DFT results

NbWMo2 [P4/mmm, tetragonal], point defect H_i^{×}, 32-atom simulation cell, with respect to the elemental phases; PET-OMAD-S (machine-learned potential); formation energy 0.24 eV
Sr2OPo [P4/nmm, tetragonal], point defect V_Sr^{×} (10-fold site), 32-atom simulation cell, with respect to the elemental phases; optB86b-vdW (remark: doubtful: it includes the strain energy of another functional's geometry); formation energy 5.59 eV
Ti3VMn4 [P4/mmm, tetragonal], point defect v_Ti^{×} (site 1 of 2), 32-atom simulation cell, with respect to the elemental phases; DFT-r2SCAN (remark: doubtful: the cells may be in different spin or electronic states, so their differences needn't come from the stated change); formation energy 1.39 eV
ZrIr7 [Fm-3m, cubic], point defect H_i^{×}, supercell size: 32 atoms, chemical potential limit: Ir-rich; vdW-DF-cx (remark: doubtful: it includes the strain energy of another functional's geometry); formation energy 0.44 eV
SnGe2Si13 [Cm, monoclinic], point defect Si_Ge^{×} (next to 1 Ge, 2 Si and 1 Sn), 32-atom simulation cell, with respect to the elemental phases; PET-OMat-S (machine-learned potential); formation energy -0.02 eV
SrNi4SbAs2 [P4/mmm], neutral Sr interstitial, 32-atom cell, from the pure elements; r2SCAN+rVV10; formation energy 2.67 eV
AgCu8In3 [P3m1], neutral In vacancy (next to 12 Cu and 4 In), 36-atom cell, from the pure elements; BEEF-vdW (remark: doubtful: it includes the strain energy of another functional's geometry); formation energy 0.51 eV
Rh3Ge2 [P-3m1], neutral Ge vacancy, 30-atom cell, Ge-rich; r2SCAN+SOC (remark: doubtful: it includes the strain energy of another functional's geometry); formation energy 3.17 eV
Pd6Au2Ag [C2/m, monoclinic], point defect V_Au^{×}, 36-atom simulation cell, with respect to the elemental phases; DFT-r2SCAN; formation energy 1.61 eV
TaNb7As3P5 [C2, monoclinic], point defect Nb_As^{×} (next to 6 Nb), 32-atom simulation cell, with respect to the elemental phases; DFT-r2SCAN; formation energy 4.43 eV
MgCd4Zn3O8 [P3m1, trigonal], point defect V_Zn^{×} (site 1 of 3), 48-atom simulation cell, with respect to the elemental phases; r2SCAN+D3(BJ) (remark: doubtful: it includes the strain energy of another functional's geometry); formation energy 5.98 eV
Nb2RuPd5 [Pbam, orthorhombic], point defect Ru_Nb^{×}, 32-atom simulation cell, with respect to the elemental phases; DFT-HSE06 (remark: doubtful: it includes the strain energy of another functional's geometry); formation energy 3.18 eV
LaMn4Al8 [I4/mmm, tetragonal], point defect La_i^{×}, 26-atom simulation cell, with respect to the elemental phases; DFT-HSE06 (remark: not the ground state; doubtful: it includes the strain energy of another functional's geometry); formation energy 7.66 eV
GaAlNP [Cm], neutral Ga vacancy (next to 2 N), 36-atom cell, from the pure elements; DFT-r2SCAN; formation energy 3.25 eV
RaPtBiO6 [P312], neutral O interstitial, 27-atom cell, from the pure elements; r2SCAN+rVV10; formation energy 2.97 eV
BaCa2As2O8 [R-3], neutral O vacancy (2-fold site), 26-atom cell, from the pure elements; SevenNet-l3i5 (machine-learned potential); formation energy 2.37 eV
BaSr [P63/mmc], neutral Ba vacancy, 36-atom cell, Ba-rich; DFT (LDA) (remark: doubtful: it includes the strain energy of another functional's geometry); formation energy 1.75 eV
Mo3Se3I [R-3], neutral Mo interstitial, 28-atom cell, from the pure elements; DFT-HSE06 (remark: doubtful: it includes the strain energy of another functional's geometry); formation energy 1.09 eV
SrAg2BiF8 [P-1], neutral Ag interstitial, 36-atom cell, from the pure elements; DFT-HSE06 (remark: doubtful: it includes the strain energy of another functional's geometry); formation energy -0.13 eV
BaAu3Si [R3, rhombohedral], point defect V_Au^{×}, 35-atom simulation cell, with respect to the elemental phases; DFT-HSE06 (remark: doubtful: it includes the strain energy of another functional's geometry); formation energy 0.27 eV
Ge3STe2 [P1, triclinic], point defect V_Te^{×} (site 2 of 4), 48-atom simulation cell, with respect to the elemental phases; DFT-r2SCAN (remark: doubtful: it includes the strain energy of another functional's geometry); formation energy 0.71 eV
Mg2Hf2Zr [I4/mmm, tetragonal], point defect V_Mg^{×}, 25-atom simulation cell, with respect to the elemental phases; DFT-HSE06 (remark: doubtful: it includes the strain energy of another functional's geometry); formation energy 1.45 eV
Ba2Pt3CuGe4 [P-4m2, tetragonal], point defect Pt_Ge^{×} (site 2 of 3), 30-atom simulation cell, with respect to the elemental phases; DFT (LDA) (remark: doubtful: it includes the strain energy of another functional's geometry); formation energy 1.10 eV
neptunium diarsenide [P4/nmm, tetragonal], point defect V_As^{×} (8-fold site), supercell size: 24 atoms, chemical potential limit: As-rich; DFT-HSE06 (remark: doubtful: it includes the strain energy of another functional's geometry); formation energy 1.15 eV
Sr3Mg2Au4Ga2 [P-3m1], neutral Ga-on-Mg antisite, 33-atom cell, from the pure elements; DFT-HSE06 (remark: doubtful: it includes the strain energy of another functional's geometry); formation energy 0.21 eV
Au14AgAl [P4/mmm, tetragonal], point defect V_Au^{×} (site 1 of 5), 32-atom simulation cell, with respect to the elemental phases; SevenNet-0 (machine-learned potential); formation energy 0.27 eV
Ba2Cu2CoO2S2 [I4/mmm, tetragonal], point defect V_Cu^{×}, 36-atom simulation cell, with respect to the elemental phases; DFT-r2SCAN; formation energy -0.04 eV
Mg3Hf2 [R-3m, rhombohedral], point defect V_Hf^{×}, supercell size: 35 atoms, chemical potential limit: Mg-rich; PET-MAD-S 1.6 (machine-learned potential); formation energy 2.22 eV
AlSeAt [C2/m, monoclinic], point defect Al_Se^{×}, 36-atom simulation cell, with respect to the elemental phases; DFT (LDA) (remark: doubtful: it includes the strain energy of another functional's geometry); formation energy 3.99 eV
Ti3Ni4Si4 [C2/m, monoclinic], point defect V_Ti^{×} (13-fold site), 33-atom simulation cell, with respect to the elemental phases; PET-OMat-S (machine-learned potential); formation energy 3.16 eV
InAlPAs [I212121, orthorhombic], point defect F_i^{×}, 32-atom simulation cell, with respect to the elemental phases; vdW-DF2 (remark: doubtful: it includes the strain energy of another functional's geometry); formation energy -2.11 eV
LuCu2Si2 [I4/mmm, tetragonal], point defect Cu_Si^{×}, 25-atom simulation cell, with respect to the elemental phases; r2SCAN-L (remark: doubtful: it includes the strain energy of another functional's geometry); formation energy 0.89 eV